DFT results

According to rev-vdW-DF2 with HSE06 band edges, Cr on In's site in zinc-blende InSb [F-43m] (with the pure elements as reservoirs) (remark: an unsure finite-size correction; not checked against measurements) has a formation energy with Fermi level in mid gap of 1.59 eV and a most stable charge with Fermi level in mid gap of 0.00 e.

At the r2SCAN ΔSCF on r2SCAN+rVV10 geometries level, a Si atom (bonded to 3 C and Cl) of intact adsorbed SiMe3Cl on hydroxyl-covered monoclinic HfO2(-111) with OH densities of 2.3 nm⁻² (terminal) and 2.3 nm⁻² (bridging) (coverage 0.76 per nm²) (remark: its lab check passed, but had no case like this; at best metastable, as a reacted form is lower) shows a core-level Si 2p3/2 binding energy (from the vacuum level of the adsorbate-free surface, calibrated to one measured line) of 106.77 eV.

At the r2SCAN meta-GGA level, Co-doped, O-deficient tetragonal Hf0.5Zr0.5O2 (P42/nmc) with Co on 3.12% of cation sites and compensating vacancies on 1.56% of O sites (stress-free, one quasi-random Zr16Hf15CoO63 cell) (remark: the same calculation in r2SCAN+rVV10 missed its lab check; the cell is held, and may deform if free) shows a mean static permittivity (at fixed strain) of 70.0, a lowest principal static permittivity (at fixed strain) of 19.2, a middle principal static permittivity (at fixed strain) of 90.4 and a highest principal static permittivity (at fixed strain) of 100.6.

According to r2SCAN meta-GGA, an O atom (bonded to 1 In, 1 Ga and 1 Zn; to 2 In, 1 Ga and 1 Zn without the defect; 3.52 Å from the defect) at interstitial H (charge -1; as a hydroxyl; nearest metals Ga at 2.3 Å, In at 2.6 Å, Zn at 3.0 Å, Ga at 3.1 Å and In at 3.1 Å) in amorphous InGaZnO4 of low density (4.75 g/cm³) (remark: such values missed their lab check; a learned potential made the glass; metals trap two of the electrons, and in HSE06 such forms are almost never as stable as charge +1) has a quadrupole coupling C_Q of ¹⁷O of 4.84 MHz and a field-gradient asymmetry η of 0.74.

At the transition-state theory on r2SCAN+rVV10 level, the reaction Ru(chd)(CO)3 → Ru(chd)(CO)2* + CO (Ru(chd)(CO)3 = tricarbonyl(1,3-cyclohexadiene)ruthenium) at a full inhibitor layer of acetic acid (bound by AcOH + OH* → C2H3O2* + H2O; 0.7 per nm²) on methylated amorphous SiO2 with 2.8 Si-CH3/nm² and 1.4 OH/nm² (model of SiOCH) (1.45 nm² cell, gas at 10 Pa) (remark: not checked against measurements; an unconfirmed saddle; one patch of a glass that a learned potential made; the slab may have a lower form; with estimated vibrations) shows a Arrhenius activation energy of the reaction from the adsorbed state (250 °C) of 1.51 eV, a log10 of the prefactor of the reaction from the adsorbed state in s⁻¹ (250 °C) of 13.7, a log10 of the rate constant of the reaction from the adsorbed state in s⁻¹ (250 °C) of -0.8, a log10 of the reverse rate constant in s⁻¹ (250 °C) of 11.7 and a log10 of the reaction probability per collision (250 °C) of -14.4.

According to ωB97M-V//ωB97X-D3(BJ), the gas-phase addition RuO4 + CH3OH → RuO3(CH3O)(OH) (remark: not checked against measurements; a species has a lower, rearranged form) has a reaction enthalpy at 298 K of 91.7 kJ/mol, a Gibbs energy of reaction at 100 °C and 1 bar of 146.8 kJ/mol, a Gibbs energy of reaction at 200 °C and 1 bar of 161.7 kJ/mol, a Gibbs energy of reaction at 300 °C and 1 bar of 176.4 kJ/mol and a Gibbs energy of reaction at 400 °C and 1 bar of 190.9 kJ/mol.

According to B2GP-PLYP-D3(BJ)//ωB97X-D3(BJ), the gas-phase dissociative electron attachment e⁻ + Ga(GeH3)Cl2 → Ga(GeH3)Cl + Cl⁻ (remark: not checked against measurements) has a thermochemical threshold energy at 0 K of 0.72 eV.

At the DFT-LDA level, polar orthorhombic HfO2 (space group 29) with cation-site Lu at 6.25% and compensating O vacancies on 1.56% of the O sublattice (stress-free, one quasi-random Hf30Lu2O63 cell) (remark: not checked against measurements) shows a calculated band gap (counting any defect levels) of 3.36 eV.

At the PBEsol on r2SCAN geometries level, the recoil ejection of Br from the surface of dimerized Si(100) (2×1) carrying 6.8 Br atoms/nm² on former H sites of an adlayer of one H per dimer atom (kick along the outward normal to the Br atom, which has 1 Br-Si bond to the surface and is outermost, 1.18 nm² cell at 0 K) (remark: the same calculation in r2SCAN missed its lab check on differences between elements' cohesive energies) shows a frozen-atom removal energy (to take neutral Br far away with every atom frozen) of 3.74 eV.

At the PBE0-D3(BJ) level, gaseous [B(OSiMe3)3]2 shows a B-O distance (centre to ligand) of 1.363 Å, an intrinsic atomic orbital charge on the central B of 0.66 e, a Bader charge on the central B of 2.40 e and a distance between the two central atoms of 4.679 Å.

At the r2SCAN meta-GGA level, the boundary in a bicrystal of WC-type MoP twinned on (30-32) shows a shortest Mo-Mo distance of 2.82 Å, a shortest Mo-P distance of 2.41 Å and a shortest P-P distance of 2.59 Å.

According to r2SCAN meta-GGA, Rh2As [Fm-3m] (remark: not checked against measurements) has a product ρλ of resistivity and mean free path (constant mean free path) of 10.3 ×10⁻¹⁶ Ω m².

At the a mean-field microkinetic model on optB88-vdW//rev-vdW-DF2 (worse than guessing on published processes) level, W(CO)6/SiH4/H2 thermal ALD of WSi2 (dosed in that order) on Si-terminated t-WSi2(112) (t = tetragonal) (doses: 10 Pa for 2 s then 100 Pa for 10 s then 100 Pa for 10 s, with 5 s purges) (remark: this model missed its lab check; growth from the precursor alone may be false; the model has no sink for the precursor's carbon, so any that stays limits growth; saturation is unsure, as dense layers rebuild the surface; unlimited, CVD-like growth from an endless supply of gas) shows a net Si growth per cycle (400 °C) of 61 atoms/nm² and a net W growth per cycle (400 °C) of 31 atoms/nm².

According to r2SCAN ΔSCF on r2SCAN+rVV10 geometries, a C atom (in C4H4S; bonded to H, C and S, and to Mo of the surface) of reacted thiophene (rearranged) on clean (110) surface of molybdenum (coverage 0.89 per nm²) (remark: not checked against measurements; other products may be lower) has a core-level C 1s binding-energy shift (relative to C bonded to H, C and S in gaseous thiophene, after adding the adsorbate-free surface's work function) of -2.08 eV, an initial-state part of the C 1s shift (relative to C bonded to H, C and S in gaseous thiophene, after adding the adsorbate-free surface's work function) of 0.95 eV and a final-state (screening) part of the C 1s shift (relative to C bonded to H, C and S in gaseous thiophene, after adding the adsorbate-free surface's work function) of -3.03 eV.

At the a mean-field microkinetic model on r2SCAN+rVV10//rev-vdW-DF2 (worse than guessing on published processes) level, the Ru(tmm)(CO)3/purge/O3/purge/H2/purge sequence for thermal ALD of Ru on Ru(10-15) (doses: 10 Pa for 2 s then 100 Pa for 10 s then 100 Pa for 10 s, with 5 s purges, tmm: trimethylenemethane) (remark: this model missed its lab check; every site acts as a step edge in the model; the precursor already loosens a ligand as it lands; the model has no sink for the precursor's carbon, so any that stays limits growth; self-limited growth) shows a net Ru growth per cycle (200 °C) of 4.4 atoms/nm², a net Ru growth per cycle (300 °C) of 4.6 atoms/nm² and a net Ru growth per cycle (400 °C) of 4.6 atoms/nm².

At the r2SCAN meta-GGA level, AuAl [P21/m] (remark: not checked against measurements) shows a Fermi surface area summed over both spins of 22.5 Å⁻², a mean Fermi velocity of 11.8 ×10⁵ m/s and a density of states at the Fermi level of 0.215 states/(eV atom).